{"formula": "GaAuMn", "sg": "P63/mmc", "xc": "r²SCAN", "ρ_calc [g/cc]": 10.92, "energy above the convex hull of competing phases [meV per atom]": 13, "crystal binding energy relative to isolated atoms [eV per atom]": 3.44, "total density of states (TDOS) at E_F [per eV per atom]": 0.39}